crystal  system  method  remark  log10 of the rate of crossing the barrier in s⁻¹ (from the gas at 1 Torr, per free site, 400 °C)  log10 of the rate of crossing the barrier in s⁻¹ (from the gas at 1 Torr, per free site, 600 °C)  log10 of the rate of crossing the barrier in s⁻¹ (from the gas at 1 Torr, per free site, 800 °C)  log10 of the rate of crossing the barrier in s⁻¹ (from the gas at 1 Torr, per free site, 1000 °C)  log10 of the rate constant of crossing the barrier in s⁻¹ (from the adsorbed state, 400 °C)  log10 of the rate constant of crossing the barrier in s⁻¹ (from the adsorbed state, 600 °C)
otherwise H-covered Si(001)-2×1 with rebonded SB steps  reaction SiH2Cl2(g) → SiHCl2* + H* (dissociative adsorption) at the two atoms of the upper terrace's last dimer (bare Si and bare Si), 4.73 nm² cell  transition-state theory on HSE06-D3(BJ)//r2SCAN+rVV10 with a CCSD(T) cluster correction  r2SCAN+rVV10 missed its lab check on barriers  0.2  0.5  0.7  0.9  8.2  8.9